r²SCAN+rVV10 predicts that a (110) slab of Ni13Co3 (space group #229) has a surface energy of 2.88 J/m².

r2SCAN gives the (120) surface of AlSiCN (space group Pca21) a surface energy of 2.39 J/m².

r2SCAN predicts that the (201) surface of Sc3Zr2N4 (space group C2/m) has a surface energy of 1.96 J/m².

r²SCAN+rVV10 predicts that a (110) slab of chalcopyrite copper indium disulfide (space group #122) has a surface energy of 0.66 J/m².

r2SCAN predicts that the (11-21) surface of CuSb (space group P63/mmc) has a surface energy of 0.62 J/m².

r2SCAN gives a (01-13) slab of Ru6Zr5Mg (space group #164) a surface energy of 2.49 J/m².

r²SCAN+rVV10 predicts that a (103) slab of SnZnLi2Se4 (space group #121) has a surface energy of 0.63 J/m².

r²SCAN+rVV10 predicts that a (0001) slab of LaTlS2 (space group #166) (remark: may be polar) has a surface energy of 0.86 J/m².